DFT results

An I atom (bonded to Ge of the surface) of reacted SiH2I2 (split into H3IO2Si (with H2O2 from the slab, with no bond to the surface), H (on Ge) and I (on Ge)) on OH- and H-passivated Ge(100)-2×1 (one of each per dimer, OH lining one side of the row and H the other) (areal coverage of 0.78 per square nanometer) was studied in HSE06 ΔSCF on r²SCAN+rVV10 geometries (remark: its lab check passed, but had no case like this; other products may be lower), where its core-level I 3d5/2 binding energy (from the vacuum level of the adsorbate-free surface, calibrated to one measured line) equals 624.39 eV. Within PBEsol ΔSCF on r²SCAN+rVV10 geometries, an I atom (bonded to Ti) of intact adsorbed TiI4 on CoSi$_{2}$(111) without adsorbates, its outer trilayer consisting of one Co plane between two Si planes (areal coverage of 0.91 per square nanometer) (remark: its lab check passed, but had no case like this; partly dissociated, with a bond stretched by over 18%; at best metastable, as a reacted form is lower) is found to have a core-level I 3d5/2 binding energy (from the Fermi level, calibrated to one measured line) of 619.14 eV. Within PBEsol ΔSCF on r²SCAN+rVV10 geometries, an I atom (in H2ISi; bonded to Si) of reacted SiH2I2 (split into FH2ISi (with F from the slab, with no bond to the surface) and I (on Ti)) on fluorinated (101) surface of anatase TiO$_{2}$ carrying 5.2 terminal (singly bonded) and 5.2 bridging F per nm² (areal coverage of 0.86 per square nanometer) (remark: its lab check passed, but had no case like this; other products may be lower) is found to have a core-level I 3d5/2 binding energy (from the vacuum level of the adsorbate-free surface, calibrated to one measured line) of 626.10 eV. An I atom (bonded to C, and to Zr of the surface) of intact adsorbed EtI on hydroxylated monoclinic ZrO2(-111), with 4.5 bridging OH per nm² (coverage 0.75 per nm²) was studied in PBEsol ΔSCF on r²SCAN+rVV10 geometries (remark: its lab check passed, but had no case like this), where its core-level I 3d5/2 binding energy (from the vacuum level of the adsorbate-free surface, calibrated to one measured line) equals 625.69 eV. An I atom (bonded to 2 Ni of the surface) of reacted HfI4 (split into HfI2 (on Ni and Si), I (on Ni) and I (on Si)) on bare NiSi(010), in the setting Pnma, whose b is the shortest axis (coverage 0.89 per nm²) was studied in r²SCAN ΔSCF on r²SCAN+rVV10 geometries (remark: its lab check passed, but had no case like this; the thin slab distorts; the surface is metastable, as it has a lower form; other products may be lower), where its core-level I 3d5/2 binding energy (from the Fermi level, calibrated to one measured line) equals 618.86 eV. An I atom (bonded to Si of the surface) of reacted SiH2I2 (split into H2ISi (on Ge) and I (on Si)) on (100) surface of Si$_{0.5}$Ge$_{0.5}$ with each dimer capped by OH at silicon and H at germanium, the groups alternating sides along the row (areal coverage of 0.82 per square nanometer) was studied in r²SCAN ΔSCF on r²SCAN+rVV10 geometries (remark: its lab check passed, but had no case like this; one random arrangement of the alloy; other products may be lower), where its core-level I 3d5/2 binding energy (from the vacuum level of the adsorbate-free surface, calibrated to one measured line) equals 624.23 eV. An I atom (bonded to Si of the surface) of reacted SiH2I2 (split into FH2ISi (with F from the slab, with no bond to the surface) and I (on Si)) on fluorine-passivated Si(100)-2×1 surface with a single F on every dimer atom (areal coverage of 0.85 per square nanometer) was studied in r²SCAN ΔSCF on r²SCAN+rVV10 geometries (remark: its lab check passed, but had no case like this; other products may be lower), where its core-level I 3d5/2 binding energy (from the vacuum level of the adsorbate-free surface, calibrated to one measured line) equals 625.74 eV. Within HSE06 ΔSCF on r²SCAN+rVV10 geometries, an I atom (bonded to 2 In of the surface) of reacted SiH2I2 (split into H2ISi (on O) and I (on In)) on In$_{2}$O$_{3}$(111) (bixbyite, clean surface) (areal coverage of 0.56 per square nanometer) (remark: its lab check passed, but had no case like this; other products may be lower) is found to have a core-level I 3d5/2 binding energy (from the vacuum level of the adsorbate-free surface, calibrated to one measured line) of 624.53 eV. An I atom (bonded to H, and to Cu of the surface) of intact adsorbed HI on bare Cu(111) (coverage 1.14 per nm²) was studied in PBEsol ΔSCF on r²SCAN+rVV10 geometries (remark: its lab check passed, but had no case like this; at best metastable, as a reacted form is lower), where its core-level I 3d5/2 binding energy (from the Fermi level, calibrated to one measured line) equals 620.72 eV.